According to r2SCAN+U, NaCoF₃ in R3̄c, rhombohedral has a formation energy per atom of -2.61 eV per atom.
At the DFT (PBE) level, MnTlAs in P4/nmm, tetragonal shows a formation energy per atom of -0.11 eV per atom.
At the r2SCAN+rVV10 level, KNaHg2Cl6 in Pmc21 shows a formation energy per atom of -1.39 eV per atom.
At the r2SCAN+U+rVV10 level, LiTl₂FeCl₆ in P4/mbm, tetragonal shows a formation energy per atom of -1.30 eV per atom.
At the DFT (r2SCAN) level, FeCo₃ in Pm3̄m, cubic shows a formation energy per atom of -0.01 eV per atom.
At the r2SCAN+rVV10 level, MnN₄H₈Cl₂ in C2/m, monoclinic shows a formation energy per atom of -0.52 eV per atom.
According to DFT (r2SCAN), LiIn₂ in P6₃/mmc, hexagonal has a formation energy per atom of -0.14 eV per atom.
At the DFT (r2SCAN) level, Pt₃B₂ in Pbcn, orthorhombic shows a formation energy per atom of -0.17 eV per atom.
According to DFT (r2SCAN), Ac2CoVO6 in C2/m has a formation energy per atom of -2.98 eV per atom.
According to DFT (r2SCAN), Na₃Li₃Hg₂ in Pn3̄m, cubic has a formation energy per atom of -0.17 eV per atom.
At the r2SCAN+U level, CoMn2F6 in P-1 shows a formation energy per atom of -2.68 eV per atom.
According to DFT (PBE), CuZnBeSe₃ in C222₁, orthorhombic has a formation energy per atom of -0.49 eV per atom.
At the r2SCAN+rVV10 level, Ba₂HgTe₃ in Cmcm, orthorhombic shows a formation energy per atom of -1.45 eV per atom.
At the DFT (r2SCAN) level, Rb₂Co₂O₅ in R32, rhombohedral shows a formation energy per atom of -1.34 eV per atom.
At the DFT (r2SCAN) level, La₂SeS₂ in P3̄m1, trigonal shows a formation energy per atom of -2.45 eV per atom.
At the DFT (PBE) level, Ru₇B₃ in P6₃mc, hexagonal shows a formation energy per atom of -0.13 eV per atom.